First-principles data

With RPBE on r2SCAN geometries, we obtain for Zr diffusion by exchange with a vacancy in RuTi in Pm3̄m, cubic (Zr substituting for Ru together with an Ru vacancy as the initial state, whose lowest-energy solute-vacancy complex places Zr on an Ti site) (remark: the same calculation in r2SCAN missed its lab check; a structure wasn't relaxed in its final electronic state; may not be converged with the cell's size; an upper bound) an activation energy for diffusion with a frozen-in vacancy concentration of 3.63 eV.
Calculations on an Au(Si)-B(Si) pair in diamond cubic Si in Fd3̄m, cubic (spin magnetic moments of 2 and 3 μB in charge states 0 and -1, respectively) with DFT-HSE06 (remark: the spin is unsure; the pair isn't bound at some charges) yield a transition level ε(0/−) measured from the VBM of 0.57 eV and a transition level ε(0/−) measured down from the CBM of 0.57 eV.
With r2SCAN ΔSCF on r2SCAN+rVV10 geometries, we obtain for a C atom (in CHO2; bonded to H and 2 O) of the adsorbed product of the step OH* + HCOOH → O2CH* + H2O on In₂O₃(111) (bixbyite, hydroxylated, bridging OH: 3.4 nm⁻²) (adsorbed at a surface density of 0.56 × 10¹⁴ per cm²) (remark: not checked against measurements; the product may have lower forms) an initial-state C 1s core-level shift vs. C bonded to H and 2 O in gas-phase HCOOH of -0.67 eV.
Calculations on the P21/c monoclinic phase of ZrO₂ with Sr dopants on 6.25% of cation sites and Ta co-dopants on 12.5% (no applied stress, one SQS realization with cell contents Zr₂₆Ta₄Sr₂O₆₄) with HSE06 on r2SCAN+rVV10 geometries (remark: not checked against measurements) yield an E − E_Pca2_1 of -66.1 meV per formula unit.
With HSE06 ΔSCF on HSE06+D3(BJ) geometries, we obtain for an O atom (bonded to 1 S at 1.51 Å and 1 Al at 1.94 Å with an angle of 146°; 0.0 Å from the defect's centre; 0.1 Å into the amorphous Al2O3 from the interface) at an O dangling bond (backed by two Al) (charge +1; 0.1 Å into the amorphous Al2O3 from the interface) in a stack of single-layer MoS₂ with an amorphous Al₂O₃ overlayer (remark: atoms' shifts narrowly missed their lab check; one small model of the interface; includes a wider rearrangement of the stack; atoms move off their sites; the defect has rebonded away from its first site) an O 1s binding energy shift with respect to the same atom without the defect of 0.42 eV.
Calculations on the reaction N-SiH2(NMe2)* + NH3 → N-SiH2(NH2)* + HNMe2 (co-reactant's ligand exchange; following N-H* + SiH2(NMe2)2 → N-SiH2(NMe2)* + HNMe2; the grafted Si is bonded to one NH of the surface) on β-Si₃N₄(0001) with NH₂ at 6.0 × 10¹⁴ cm⁻² and NH at 6.0 × 10¹⁴ cm⁻² (computational cell spanning 1.50 nm^2) with HSE06-D3(BJ)//r2SCAN+rVV10 yield a lowest unoccupied energy level of the product slab with respect to vacuum, without any gaseous by-product of -0.73 eV.
Calculations on an O atom (bonded to 3 In and 1 Zn; 2.90 Å from the defect) at an O vacancy holding one H (charge -1; as H on metal; the missing O was bonded to 3 In and 1 Zn; nearest metals In at 1.9 Å, In at 2.1 Å, In at 2.6 Å, Zn at 2.7 Å and In at 2.9 Å) in amorphous In-Zn mixed oxide with a molar In-to-Zn ratio of 2:1 with DFT-r2SCAN (remark: not checked against measurements; a learned potential made the glass; it may ionize in a larger cell; metals trap two of the electrons, and in HSE06 such forms are almost never as stable as charge +1; without the cell's charged background, about 0.2 eV higher per unit of positive charge; with the core hole its sign may differ) yield an initial-state chemical shift of the O 1s binding energy from its mean in the defect-free film of -0.03 eV and an initial-state contribution to the O 1s binding energy shift, referenced to the same atom with no defect present of -0.22 eV.
With ωB97M-V//r2SCAN+rVV10, we obtain for the reaction Ba(NH3)* + NH3(g) → Ba(NH3)2* at a top Ba atom (originally bonded to 7 F) on (111) facet of BaF₂ (in-plane supercell area: 1.48 nm2) (remark: not checked against measurements) a ΔE_uptake of the ligand of -0.40 eV.
Calculations on an ordered monolayer of the aminosilane C10H12F5NSi (O-H* + R-SiMe2(NMe2) → O-SiMe2R* + HNMe2, R = pentafluorophenyl) on OH-covered (0001) face of α-Al₂O₃ bearing 15.3 bridging OH groups per square nanometre (3.41 molecules/nm², 2 per cell) with r2SCAN+rVV10 on rev-vdW-DF2 geometries (remark: not checked against measurements; includes a rearrangement of the surface) yield a SAM formation energy per molecule vs the unfunctionalized surface and gas-phase precursor (negative if exothermic) of 1.05 eV.
With r2SCAN+rVV10, we obtain for a surface W atom (bonded to 10 W, and to 2 F of the adsorbate; 0.1 Å above the adsorbate-free surface's top heavy atom; one of 2 alike) beside reacted SF4 (split into S (on W) and 4 × F (on W)) on bare W(110) (coverage 0.88 per nm²) (remark: other products may be lower) a shortest W–W bond length of 2.57 Å, a d_max(W–W) of 3.33 Å, a closest W–F contact distance to the adsorbate of 2.11 Å and a longest W–F(ads) bond length of 2.50 Å.
Calculations on Co(As) in α-As₂Te₃ (4i Wyckoff site, 6 Te neighbours, mean distance 2.88 Å, chemical potentials set to the elemental phases) with rev-vdW-DF2 with HSE06 band edges (remark: not checked against measurements) yield a ΔH_f (E_F = E_VBM + E_g/2) of -0.09 eV and a lowest-formation-energy charge state at midgap of 0.00 e.
With PBE0-D3(BJ)//ωB97X-D3(BJ), we obtain for the gas-phase ligand exchange WOF4 + Al(N(CH3)2)3 → WO(N(CH3)2)F3 + Al(N(CH3)2)2F (remark: not checked against measurements) a heat of reaction ΔH at 298 K of -81.2 kJ mol⁻¹.